Ag2SbSe3 (space group Pnma) | r²SCAN+rVV10 | heat of formation: -0.17 eV per atom
SrPtSi (space group P213) | r²SCAN+rVV10 | heat of formation: -1.07 eV per atom
Ca4Ti3SnSi4O20 (space group P-1) | r2SCAN | heat of formation: -3.18 eV per atom
zircon-type LuVO4 | r2SCAN | heat of formation: -3.25 eV per atom
Zr6PdBi2 (space group P-62m) | r2SCAN | heat of formation: -0.47 eV per atom
Nd3Ag4Sn4 (space group Immm) | r2SCAN | heat of formation: -0.61 eV per atom
Ta3Ga2 (space group P4/mbm) | r2SCAN | heat of formation: -0.36 eV per atom
kagome Fe3Sn2 (space group R-3m) | r2SCAN | heat of formation: 0.07 eV per atom
BaCdO2 (space group Pnma) | r2SCAN | heat of formation: -2.05 eV per atom
LaGd2CuO6 (space group P-1) | r²SCAN+U | heat of formation: -3.02 eV per atom
MgTe2O5 (space group Pbcn) | PBE0 | heat of formation: -1.48 eV per atom
P (space group P-3m1) | r²SCAN+D4 | heat of formation: 0.05 eV per atom; vs observed: P (red): formation enthalpy = -18.4 kJ/mol, or -0.191 eV/atom (298 K, relative to white phosphorus)